MgCoS2 (space group I-42d)
functional: r2SCAN
cell volume per atom: 20.4 A^3/atom